r2SCAN meta-GGA predicts that P at the Σ5 (210)[001] symmetric tilt grain boundary in fcc Ir (one solute atom per 0.83 nm²) (remark: not checked against measurements; the fracture surfaces are metastable) has an E(solute at its as-cleaved free-surface site) − E(solute on a substitutional site in bulk Ir) of -3.70 eV.